Formula	Case	Functional	Remark	E_c,int from the path's maximum slope, forward direction [MV/cm]	E_c,int from the path's maximum slope, backward direction [MV/cm]
cation-codoped polar orthorhombic Hf₀.₅Zr₀.₅O₂ containing Ga (12.5% of cation sites) and Nb (12.5% of cation sites)	σ = 0, one Hf₁₂Zr₁₂Ga₄Nb₄O₆₄ SQS supercell, coherent polarization reversal with polar/spacer layer exchange	r2SCAN meta-GGA	the same calculation in r2SCAN+rVV10 missed its lab check; another path to the same state is lower; real films switch at far lower fields	7.9	2.7